Computed values

Crystal  Case  Theory  Remark  Result
[Si(C₆H₄NO₂)(OH)₃]⁰(aq)  trigonal bipyramidal, singlet, ligand bound by 1 carboxyl O and 1 ring N; ligand, in any protonation state: picolinate  B3LYP-D4/C-PCM with no outer waters  -  bond length from Si to the ligand's carboxyl O 1.747 Å; bond length from Si to the ligand's ring N 2.013 Å; shortest bond length from Si to hydroxide 1.658 Å; longest bond length from Si to hydroxide 1.694 Å
CH₃NCHC(CH₂)O adsorbed on the (010) surface of NiSi with mixed Ni/Si termination (lattice parameters b < a < c)  -  rev-vdW-DF2  this method missed its lab check  formation energy (against CH4(g), H2O(g), NH3(g) and H2(g)) 2.70 eV
Ca and Ta co-doped wurtzite GaN (8.33% and 4.17% of cation sites, respectively)  stress-free, one quasi-random Ga42Ca4Ta2N48 cell  r²SCAN  not checked against measurements  electromechanical coupling kt² 2.7 %
the aqueous cleavage of the Sn-O bond of Sn(OH)3-OSn(OH)3 (a cluster model of SnO2) by water  2 further explicit waters, in pure water, hydrolysis  ωB97M-V/C-PCM//B3LYP-D4  this method missed its lab check; the change with temperature is unreliable; rough, as its top isn't a saddle; the metal has fewer neighbors than in many solids, so may react far more easily than its film; the metal may hold too few waters; ωB97M-V's barriers on metals are below measured ones; forms with a further bridge, which can be much lower, were left out  log10 of the Eyring rate per bond in s⁻¹ (80 °C, in pure water) 5.7; log10 of the Eyring rate per bond in s⁻¹ (160 °C, in pure water) 6.9
the aqueous cleavage of the Si-Si bond of SiHF2-SiH3 (a cluster model of silicon) by OH⁻  3 further explicit waters, etchant at 1 mol/L, an alternative to the lowest path found, associative path  r²SCAN-D4/SMD//B3LYP-D4  this method missed its lab check; rough, as a constrained structure stands in for a saddle  Gibbs energy barrier at 25 °C (largest rise from the reactants or any minimum reached first) 50.2 kJ/mol
a-In–Ga–Zn–O with cation ratio In:Ga:Zn = 3:2:1  O atom (bonded to 2 In, 1 Ga and 1 Zn; 3.71 Å from the defect) at interstitial H (charge -1; as a hydroxyl; nearest metals Zn at 2.5 Å, Ga at 2.5 Å, In at 2.7 Å, In at 2.8 Å and Ga at 3.0 Å)  HSE06 on r²SCAN geometries  such values missed their lab check; a learned potential made the glass; metals trap two of the electrons, and in HSE06 such forms are almost never as stable as charge +1  quadrupole coupling C_Q of ¹⁷O -2.81 MHz
the reaction CCHCHCHO* + O* → CCHCHCO* + OH* on Ru(10-11)  -  rev-vdW-DF2  this method missed its lab check  activation barrier from the separately adsorbed reactants 1.46 eV
gas-phase dissociation AlMeBr2 → AlBr2 + CH3  -  ωB97M-V//ωB97X-D3(BJ)  not checked against measurements  bond dissociation energy at 0 K 3.58 eV
bare (0001) surface of α-Al₂O₃  ordered monolayer of the thiol C11H24S (R-SH → RS* + H*, R = undecyl, H* on a surface anion), 5.11 molecules per nm², 1 per cell  rev-vdW-DF2  not checked against measurements  reaction energy per molecule (from the uncoated surface and the gas, negative if favourable) -2.22 eV; reaction energy per area (from the uncoated surface and the gas, negative if favourable) -11.3 eV/nm²
polar orthorhombic (Pca21) HfO2 with Bi on 6.25% of the cation sites and compensating vacancies on 1.56% of the O sites  stress-free, one quasi-random Hf30Bi2O63 cell, single domain, axis 1 the long one and 3 along the polarization as counted from fluorite  r²SCAN+rVV10  -  clamped-ion piezoelectric constant e33 0.63 C/m²; internal-strain part of the piezoelectric constant e33 -1.96 C/m²; clamped-ion elastic constant C33 436 GPa
cubic AlAs  Sr replacing Al (Sr_Al)  DD-RSH-CAM  -  distance from the Sr atom to its nearest neighbour, As (charge +1) 2.92 Å; displacement of the Sr atom from the lattice site (charge +1) 1.14 Å; distance from the Sr atom to its nearest neighbour, As (charge 0) 2.82 Å; displacement of the Sr atom from the lattice site (charge 0) 0.90 Å; distance from the Sr atom to its nearest neighbour, As (charge -1) 2.78 Å; displacement of the Sr atom from the lattice site (charge -1) 0.43 Å
N₂O on clean Rh(111)  coverage 1.01 per nm², reacted: split into N2 (on Rh) and O (on Rh), 1 N-O bond opened  vdW-DF2  the same calculation in r2SCAN+rVV10 missed its lab check; other products may be lower  reactive adsorption energy from the gas (negative if exothermic) -3.12 eV
Hf₀.₅Zr₀.₅O₂:(Lu,Ta) in the polar Pca2₁ phase, on 3.12% and 3.12% of cation sites respectively  stress-free, one quasi-random Hf15Zr15LuTaO64 cell, uniform polarization reversal with oxygen crossing the cation planes, through Pbcm  r²SCAN+rVV10  not checked against measurements  switching barrier 148.7 meV per formula unit; energy of the reversed state relative to the start, with the dopants left in place 0.6 meV per formula unit; spontaneous polarization (half the charge switched along c) 67.4 μC/cm²
MoSi₂ (C11b) (211) twin boundary with Cl on Si sites  substituting for Si 2.5 Å from the boundary plane, one solute atom per 0.85 nm²  r²SCAN  not checked against measurements  segregation energy from a substitutional site in bulk MoSi2 (negative if bound) -0.71 eV
the reaction (Cp)* → cyclo[CCHCHCHCH]* + H* on Si-terminated CoSi2(111) precovered with 2.0 Co(Cp) per nm²  1.49 nm² cell  r²SCAN+rVV10//rev-vdW-DF2  the same calculation in rev-vdW-DF2 missed its lab check on clean surfaces' barriers; the clean surface's cell may differ in width  energy of the transition state less that on the clean surface, both relative to the gas 0.02 eV
Mo(110) with 0.9 Cl per nm² on its terrace  etch step *Mo + *Cl → MoCl(g) (the Mo is an adatom, and takes Cl from the terrace), 1.12 nm² cell  r²SCAN+rVV10  not checked against measurements; a higher saddle may lie on the way; the open-shell product is less sure  overall barrier (largest rise from any state to a later one, desorption included) 5.54 eV